According to r2SCAN+rVV10, the (111) Ru9Zn6GeSb8 surface in Fm-3m, No. 225 has a surface energy per unit area of 1.88 J/m².
According to r2SCAN+rVV10, CoSe2 in P-3m1 has a shear modulus of elasticity of 26 GPa and a Young's modulus of elasticity of 69 GPa.
According to r2SCAN, a (001) slab of osmium rhodium germanide OsRh31Ge16 in Pm, No. 6 has an E_ads of H2O (r2SCAN) of -0.80 eV, an E_ads of NH3 (r2SCAN) of -1.22 eV and a r2SCAN adsorption energy difference (H2O minus NH3) of 0.41 eV.
At the r2SCAN level, Cs8Zr4Ti12O35Te in P1, No. 1 shows a theoretical direct band gap of 2.63 eV.